| crystal | system | functional | remark | core-level Hf 4f7/2 binding-energy shift (relative to the substrate's own line) [eV] |
|---|---|---|---|---|
| hydroxyl-covered monoclinic HfO₂(1̄11) with OH densities of 2.3 nm⁻² (terminal) and 2.3 nm⁻² (bridging) | surface Hf atom (bonded to 6 O, and to Cl of the adsorbate; 2.0 Å below the adsorbate-free surface's top heavy atom; one of 3 alike) beside the adsorbed product of the step O-H* + WCl5 → O-WCl4* + HCl, surface concentration Γ = 0.76 nm⁻² | PBEsol ΔSCF on r2SCAN+rVV10 geometries | its lab check passed, but had no case like this; the product may have lower forms; less sure for a transition metal in a compound | 0.11 |